DFT results

Task: estimate the optB88-vdW//rev-vdW-DF2 result for an adlayer of atomic Si on Rh(111) (1.01 nm² cell).
Answer: mean formation energy per adsorbate (13.9 per nm², against SiH4(g) and H2(g)) -0.91 eV and mean formation energy per adsorbate (15.9 per nm², against SiH4(g) and H2(g)) -0.74 eV

Q: What does ωB97X-D3(BJ) give for the oxidative addition reaction MoCl₄ + H₂O → MoH(OH)Cl₄ in the gas phase?
A: The activation entropy at 298 K and 1 bar (from separated reactants, singlet path) is -153.2 J/(mol K) and the zero-point contribution to the activation enthalpy (from separated reactants, singlet path) is 1.1 kJ/mol.

Task: estimate the B3LYP-D4/C-PCM result for the transition state in the aqueous cleavage of the Si-O bond of Si(CH3)3-OSi(OH)3 (a cluster model of a silylated oxide or low-k film) by H2PO4⁻ (3 further explicit waters, etchant at 1 mol/L, direct path with no adduct; at this point: Si-O forms and Si-O breaks).
Answer: Si-O distance (bond to the leaving group) 2.512 Å, magnitude of the imaginary frequency 91 cm-1, Si-O distance (forming bond) 1.795 Å and angle between the forming bond and the bond to the leaving group 172 degrees

Q: What does r2SCAN+rVV10 give for a free-standing (112) film of 8 cation layers cut from tetragonal (P42/nmc) Hf0.5Zr0.5O2 (indexed on a 3.6 × 3.6 × 5.2 Å cell, Hf and Zr in alternate planes, with 3 × (O replaced by 2 F) on each face per 37 Å² cell) (remark: not checked against measurements; the film left that phase as it relaxed, and what it became depends on the search; rough, as the bare film leaves this phase)?
A: The energy change from the bare film (per O replaced by 2 F, taking up HF and giving off H2O, negative if favorable) is -2.245 eV.